First-principles data

Crystal  System  Functional  Remark  Band position (harmonic approximation) [cm-1]
H/Si(001)-(2×1) (fully covered apart from the reacting sites)  band of the Si-Si stretch of SiH3 bonded to Si (mixed with the motion of the slab's own bonds; one mode per cell) at the reacting site after the step Si2H6(g) → SiH3* + SiH3* (at neighbouring atoms of two dimers in one row (bare Si and bare Ge)), in-plane cell area of 2.4 nm²  rev-vdW-DF2  the product may have lower forms; less sure, as it couples to atoms that were held  448